With SevenNet-l3i5 (machine-learned potential), we obtain for Mg2SnSiAs4 [I-4] an E_form of -0.32 eV per atom.
With r2SCAN meta-GGA, we obtain for tetragonal YOF a lattice parameter a of 3.833 Å, a c-axis length of 5.450 Å, a crystallographic density D_x of 5.138 g/cm3, a nearest-neighbor distance averaged over all atoms of 2.317 Å and a mean bond length at the Y site for 8-fold coordination of 2.358 Å. Experiment gives YOF (P4/nmm) a = 3.938, c = 5.47 Å (γ, tetragonal, stabilised by excess fluoride). Experiment gives YOF (rhombohedral, R-3m) a density of 5.23 g/cm³ (powder, X-ray density, X-ray diffraction).